Computed values

Formula  Case  Method  Remark  Initial-state C 1s binding-energy shift caused by the defect (one atom 3.4 Å from the defect's centre, the highest in value of 3 sorts there) [eV]  Initial-state Si 2p binding-energy shift caused by the defect (one atom 3.4 Å from the defect's centre) [eV]
SiO2 on 4H-SiC(1-100)  interstitial C (charge -1; spin moment 1 μB; 1.1 Å into the amorphous SiO2 from the interface; nearest its centre are C at 0.0 Å, O at 1.2 Å and C at 1.5 Å) in a stack  PBEsol on HSE06 geometries  atoms' shifts narrowly missed their lab check; one small model of the interface; includes a wider rearrangement of the stack; atoms move off their sites  -0.26  -0.17